{"formula": "NpCs2O2Se2", "sg": "#12", "xc": "r²SCAN+rVV10 shifted to the HSE06 gap", "calculated onset above band gap [eV]": 0.21, "onset of direct absorption at 10 per μm [eV]": 2.09, "efficiency of an ideal solar cell 0.5 μm thick by direct absorption [%]": 24.2}
{"formula": "Cr5B2P", "sg": "I4/mcm", "xc": "r²SCAN", "net magnetic moment [μB/atom]": 0.5}